Relaxed structures from a DFT study of the aqueous cleavage of the Si-Si bond of SiF3-SiF3 (a cluster model of silicon) by water; 3 further explicit waters

They can include metastable forms and fragments. Learned potentials proposed many of the starting structures.

The reactants' complex (6 F, 8 H, 4 O and 2 Si atoms, singlet), relaxed in B3LYP-D4 in a continuum of water:
20
pbc="F F F"
F -1.813 -2.205 -1.696
Si -1.521 -0.676 -1.261
F -2.702 0.089 -2.033
F -0.159 -0.357 -2.033
Si -1.671 -0.6 1.025
F -0.573 0.149 1.912
F -1.954 -2.019 1.72
F -3.026 0.199 1.387
O 2.598 -0.234 0.467
O 1.511 2.154 -0.462
O -1.125 1.648 -0.447
O 0.402 -1.865 0.314
H 3.34 -0.528 -0.086
H 2.969 -0.162 1.362
H 1.788 2.869 0.132
H 1.939 1.341 -0.104
H -0.162 1.902 -0.466
H -1.587 2.283 -1.014
H 1.233 -1.339 0.41
H 0.511 -2.649 0.873

The products' complex (6 F, 8 H, 4 O and 2 Si atoms, singlet), relaxed in B3LYP-D4 in a continuum of water:
20
pbc="F F F"
F -0.632 2.463 0.234
Si -0.015 1.011 0.661
F -1.601 0.516 1.142
F 1.52 1.51 0.136
Si -2.73 -1.715 1.817
F -3.451 -3.089 2.212
F -2.193 -1.993 0.337
F -1.484 -1.634 2.805
O 2.834 1.533 -2.236
O -0.001 -0.204 -0.506
O 1.555 -0.613 -2.442
O 0.579 0.793 2.191
H 2.419 1.775 -1.38
H 2.143 0.259 -2.456
H 2.556 2.216 -2.868
H -0.783 -0.779 -0.523
H 0.912 -0.491 -1.629
H 2.137 -1.372 -2.259
H -3.698 -0.644 1.936
H -0.068 0.457 2.828

An intermediate (6 F, 8 H, 4 O and 2 Si atoms, singlet), relaxed in B3LYP-D4 in a continuum of water:
20
pbc="F F F"
F 0.423 -1.05 2.839
Si 1.102 0.019 1.692
F 2.263 0.458 2.751
F 1.681 1.166 0.563
Si -1.001 1.049 1.665
F -2.17 0.049 1.159
F -1.179 2.336 0.72
F -1.52 1.543 3.104
O -2.033 -1.514 -1.337
O 0.745 1.502 -2.023
O 1.455 -1.222 0.623
O 0.441 -1.024 -1.795
H -2.28 -1.012 -0.54
H -2.633 -1.202 -2.033
H 1.413 1.784 -2.669
H 0.545 -0.018 -1.989
H 1.263 -2.112 0.961
H 1.16 1.624 -1.145
H -0.561 -1.212 -1.649
H 0.886 -1.163 -0.898

The products' complex (6 F, 8 H, 4 O and 2 Si atoms, singlet), relaxed in B3LYP-D4 in a continuum of water:
20
pbc="F F F"
F -1.472 2.535 1.39
Si -0.56 1.572 0.358
F -0.057 2.871 -0.481
F 0.469 0.572 -0.515
Si 0.619 -2.092 -0.939
F 0.732 -3.658 -1.239
F -0.208 -2 0.416
F 2.121 -1.642 -0.633
O -2.348 0.225 -2.897
O -1.874 0.718 -0.175
O 0.375 1.126 1.755
O 2.465 -0.149 1.894
H -2.14 0.347 -1.945
H 0.017 -1.435 -2.08
H -1.905 -0.602 -3.138
H -2.726 1.009 0.185
H 1.294 0.538 1.791
H 0.165 1.527 2.617
H 2.388 -0.84 2.573
H 2.647 -0.622 1.062

An intermediate (6 F, 8 H, 4 O and 2 Si atoms, singlet), relaxed in B3LYP-D4 in a continuum of water:
20
pbc="F F F"
F 1.36 0.703 -2.027
Si 0.846 -0.466 -0.93
F 0.255 -1.387 0.338
F 2.108 -1.507 -1.27
Si -0.651 -1.429 -2.486
F -1.255 -0.408 -3.594
F -1.996 -2.075 -1.847
F -0.094 -2.643 -3.407
O -1.703 0.724 1.865
O 1.878 0.407 0.338
O -0.598 0.761 -0.525
O 0.939 0.825 2.666
H -2.216 -0.078 2.055
H -2.296 1.467 2.067
H 2.314 1.225 0.044
H 1.511 0.557 1.294
H -1.045 0.746 0.378
H -0.486 1.686 -0.801
H 1.165 0.12 3.294
H -0.037 0.771 2.546

An intermediate (6 F, 8 H, 4 O and 2 Si atoms, singlet), relaxed in B3LYP-D4 in a continuum of water:
20
pbc="F F F"
F 1.626 2.397 0.889
Si 0.06 2.612 0.742
F -0.164 4.185 0.656
F -0.61 2.191 2.119
Si 2.028 -1.425 1.309
F 2.441 -0.724 -0.194
F 0.665 -0.433 1.543
F 1.128 -2.706 0.59
O -2.033 -0.869 0.991
O -0.591 1.917 -0.522
O 0.442 -0.071 -1.889
O -0.929 -2.05 -0.943
H -1.188 -0.599 1.405
H -1.489 -1.571 -0.2
H 0.624 0.072 -2.832
H -0.19 1.169 -1.057
H -2.468 -0.038 0.737
H 1.302 -0.266 -1.453
H -0.193 -2.491 -0.44
H -0.462 -1.3 -1.451

An intermediate (6 F, 8 H, 4 O and 2 Si atoms, singlet), relaxed in B3LYP-D4 in a continuum of water:
20
pbc="F F F"
F -0.792 -0.425 2.413
Si -1.006 -1.336 1.014
F -0.379 -2.671 1.703
F -1.269 -2.145 -0.454
Si -3.319 -0.995 1.068
F -3.836 -0.073 -0.146
F -3.922 -0.293 2.382
F -4.172 -2.352 0.926
O 1.481 1.602 1.004
O 1.007 -0.349 -2.11
O 0.11 -0.327 0.216
O 2.69 1.742 -1.472
H 2.014 1.74 0.182
H 2.121 1.383 1.701
H 1.63 0.416 -2.031
H 0.361 -0.096 -2.789
H 0.65 0.464 0.655
H 0.407 -0.41 -0.791
H 3.639 1.543 -1.525
H 2.584 2.583 -1.946
